Computed values

Formula & Space group & System & Theory & Remark & Result & lab value \\
\hline
AlCrZr12N16 (aluminum chromium zirconium nitride) & #123 & - & DFT-r2SCAN & - & formation energy -1.77 eV per atom & - \\
Ba10Au5Al & Fmm2 & (111) surface & DFT-r2SCAN & - & surface energy 0.39 J/m² & - \\
UWO6 (uranium tungsten oxide) & #14 & - & r2SCAN+U & - & static dielectric constant 10.3 & - \\
Ga2Mn6Ba3KAs8 & #164 & double counting: fixed, bands: r2scan, kelvin: 600 & r2SCAN+DMFT at 600 K with a fixed double counting, paramagnetic, with an assumed rate for phonons & - & resistivity at 600 K by DMFT 889 μΩ cm; paramagnet's Seebeck coefficient at 600 K by DMFT -82 μV/K & - \\
Ba2Zn5O7 & Cmc21 & - & DFT-r2SCAN & - & bulk modulus 96 GPa & - \\
Hf2O3Se & P21 & - & DFT-r2SCAN & - & electronic permittivity by r2SCAN 5.92 & - \\
In3Se2 (indium selenide) & #166 & - & DFT-r2SCAN & - & resistivity at 300 K of a square wire 8 nm wide in r2SCAN, with any correction for spin-orbit coupling 71.4 μΩ cm; Drude lifetime of the electrons at 300 K 8.8 fs; phonon-limited resistivity at 77 K by Ziman's formula in r2SCAN, with any correction for spin-orbit coupling 8.97 μΩ cm; plasma energy in r2SCAN 3.62 eV; rise of the phonon-limited resistivity with temperature at 300 K in r2SCAN, with any correction for spin-orbit coupling 0.343 % per K; ratio of the highest to the lowest resistivity by direction in r2SCAN, with any correction for spin-orbit coupling 1.08 & - \\
Sr2CrVO6 & Fm-3m & - & r2SCAN+U, with HSE06's ε∞ & - & static dielectric constant 37.9 & - \\
CdSiSe2S & C2221 & - & DFT-r2SCAN & - & density 4.12 g/cm³; energy above competing phases 28 meV/atom; cohesive energy 3.41 eV/atom & - \\
RePt2 & P-3m1 & - & r2SCAN, intrinsic part, bands filled at 300 K & - & spin Hall conductivity in r2SCAN with the spin along its own flow 353 ħ/e S/cm; spin Hall conductivity in r2SCAN 507 ħ/e S/cm & - \\
ZrYONS & #164 & - & DFT-r2SCAN & - & calculated band gap 1.69 eV & - \\
Ga2GeTe & I-42d & - & HSE06+D3 & - & calculated least direct gap 1.27 eV; calculated band gap with spin-orbit coupling 1.09 eV; density 5.51 g/cm³; energy above competing phases -8 meV/atom & - \\
Sr2ZrTi(BO3)4 & P-1 & - & DD-RSH-CAM with spin-orbit coupling & - & calculated band gap 7.08 eV & - \\
rock-salt ScSe & Fm-3m & - & r2SCAN, from the optical spectrum & - & plasma energy of the free electrons 6.01 eV & - \\
FeTi4Ge2TaO16 & #12 & - & r2SCAN+U & - & volume 10.3 Å³ per atom & - \\
ZrGe2O6 & #162 & - & DFT-r2SCAN & - & density 5.87 g/cm³; energy above competing phases 35 meV/atom; cohesive energy 5.83 eV/atom & - \\
MAX-phase GaNb2C & - & - & DFT-PBEsol & - & density 7.83 g/cm³; energy above competing phases -44 meV/atom; states at Fermi level 0.44 per eV per atom & density 7.73 g/cm³ (theoretical density from lattice parameters) \\
Rb2CuPd2S4 (rubidium copper palladium sulfide) & #69 & - & r2SCAN+rVV10 & - & bulk modulus 30 GPa & - \\
BaPb3Dy2Ta2O12 & P21 & - & DFT-HSE06 & 4f levels left out & calculated band gap 4.55 eV & - \\
Ga2AlO4 (gallium aluminum oxide) & #12 & - & DFT-r2SCAN & - & shear modulus 59 GPa; Young's modulus 149 GPa & - \\
Nd4O5Se & P-3m1 & - & r2SCAN+rVV10 & - & density 7.09 g/cm³; energy above competing phases 9 meV/atom & - \\
MnB (manganese boride) & #141 & - & DFT-r2SCAN & - & magnetic moment 1.09 μB per atom & MnB (Pnma): saturation moment per atom 0.96 μB (extrapolated to 0 K) \\
TiRu2O6 & P42/mnm & - & DFT-r2SCAN & - & formation energy -1.86 eV per atom & - \\
Zr2Se2S & Fddd & - & DFT-r2SCAN & - & ratio of the second-greatest to the greatest of the three principal plasma energies 0.95; share of sunlight that a flat surface absorbs 54 %; transmittance of daylight through a film 200 nm thick 1 %; plasmonic quality −ε1/ε2 at 555 nm 0.00; reflectance at 555 nm 21 %; contrast of the reflectance between polarisations at 555 nm 3 points & - \\
RuIr2O6 (ruthenium iridium oxide) & #136 & double counting: following, bands: r2scan, kelvin: 600, wavelength: 633 & r2SCAN+DMFT at 600 K with no U on the anions, paramagnetic, from the conductivity under 0.5 eV & - & plasma energy of the conductivity under 0.5 eV by DMFT 3.90 eV & - \\
Mg-Rh-Au-Ga compound Mg4RhAu6Ga6 & #229 & - & DFT-PBEsol & - & magnetic moment 0.00 μB per atom & - \\
Si17C18 & R3 & - & DD-RSH-CAM & - & calculated band gap 3.08 eV & - \\
La-Mg-Bi compound La6Mg23Bi & #225 & - & DFT-r2SCAN & - & mean linear thermal expansion at 300 K in the full quasi-harmonic approximation by r2SCAN 17.5 10⁻⁶/K; share of the positive part of the expansion at 300 K that modes with a negative Grüneisen parameter cancel, by r2SCAN 0.00 %; thermal pressure coefficient with every mode excited by r2SCAN 1.96 MPa/K & - \\
CoSbSe & #198 & - & DFT-HSE06 & - & calculated band gap 1.22 eV & - \\
Ag3Cu8AuO6 (silver copper gold oxide) & #12 & temperature: 600, bands: hse06, carriers: electrons, doping: 19 & AMSET without the carriers' screening of phonons (r2SCAN's bands fitted to HSE06's, with spin-orbit coupling) & - & Seebeck coefficient with 10¹⁹ electrons per cm³ at 600 K by AMSET -430 μV/K; peak power factor with electrons at 600 K by AMSET 8.6 μW/(cm K²); peak power factor with electrons at 600 K by AMSET along the best axis 13.1 μW/(cm K²); ratio of the best axis's peak power factor with electrons at 600 K by AMSET to the worst axis's at that doping 2.2; peak figure of merit with electrons at 600 K for an assumed lattice 0.41 & - \\
CsZn2SnP3 (cesium zinc tin phosphide) & #131 & - & DFT-r2SCAN & - & bulk modulus 54 GPa & - \\
Cu2HgSnTe4 (copper mercury tin telluride) & #82 & - & Boltzmann transport in two models of scattering (r2SCAN's bands fitted to HSE06's, with spin-orbit coupling) & - & two-signed Seebeck coefficient at 300 K -107 μV/K & - \\